r2SCAN run on monoclinic Ag4Mn3PdO6 [C2/m, monoclinic] finished: largest atomic magnetic moment = 3.07 Bohr magnetons, volume magnetization μ0M = 0.00 T, absolute DOS spin polarization at EF = 0.00 %, ferromagnetic stabilization energy relative to the lowest competing magnetic order = -36 meV per magnetic atom
r2SCAN run on monoclinic CsNb3Se3 [P21/m, monoclinic] finished: largest atomic magnetic moment = 0.06 Bohr magnetons, absolute DOS spin polarization at EF = 0.00 %
r2SCAN run on orthorhombic WCoPt [Imm2, orthorhombic] finished: largest atomic magnetic moment = 1.28 Bohr magnetons, volume magnetization μ0M = 0.00 T, absolute DOS spin polarization at EF = 0.00 %, ferromagnetic stabilization energy relative to the lowest competing magnetic order = -49 meV per magnetic atom
r2SCAN run on triclinic CuNi8F24 [P1, triclinic] (remark: the magnetic order is undecided) finished: largest atomic magnetic moment = 1.73 Bohr magnetons, volume magnetization μ0M = 0.16 T, absolute DOS spin polarization at EF = 100 %, ferromagnetic stabilization energy relative to the lowest competing magnetic order = -28 meV per magnetic atom
r2SCAN run on tetragonal Ti3Rh5B2 [P4/mbm, tetragonal] (remark: the magnetic order is undecided) finished: largest atomic magnetic moment = 0.31 Bohr magnetons, volume magnetization μ0M = 0.00 T, absolute DOS spin polarization at EF = 0.00 %, ferromagnetic stabilization energy relative to the lowest competing magnetic order = -8.2 meV per magnetic atom
r2SCAN+rVV10 run on tetragonal LaMn2ThTe8 [P4mm, tetragonal] finished: largest atomic magnetic moment = 4.23 Bohr magnetons, volume magnetization μ0M = 0.00 T, absolute DOS spin polarization at EF = 0.00 %, ferromagnetic stabilization energy relative to the lowest competing magnetic order = -345 meV per magnetic atom
r2SCAN+U run on orthorhombic BaMn2VO4(AsO4) [Ibca, orthorhombic] finished: largest atomic magnetic moment = 4.17 Bohr magnetons, volume magnetization μ0M = 0.00 T, ferromagnetic stabilization energy relative to the lowest competing magnetic order = -45 meV per magnetic atom
r2SCAN+U run on Bi2MnO4 [P21/c] finished: largest atomic magnetic moment = 4.19 Bohr magnetons, volume magnetization μ0M = 0.00 T, ferromagnetic stabilization energy relative to the lowest competing magnetic order = -22 meV per magnetic atom